Computed values

1. reaction Rh(CH2CHCHCH2)(Cp)* → Rh(CH2CHCCH2)(Cp)* + H* on Rh(211) precovered with 11.2 H per nm², simulation cell of 1.78 nm² in the surface plane: rev-vdW-DF2 (remark: this method missed its lab check on clean surfaces' barriers; it binds differently on the clean surface) change in transition-state energy from the clean surface, with both energies relative to the gas 0.58 eV
2. the reaction MoOCl4* → MoOCl3* + Cl* on Si-terminated tetragonal MoSi2(112) precovered with 12.1 O per nm², 1.24 nm² cell: r²SCAN+rVV10//rev-vdW-DF2 (remark: the same calculation in rev-vdW-DF2 missed its lab check on clean surfaces' barriers; the layer has a lower arrangement that the search missed; the surface itself rearranges; may include a further rebuilding of the surface; it binds differently on the clean surface; the top lies below the separated reactants or products) change in transition-state energy from the clean surface, with both energies relative to the gas 0.90 eV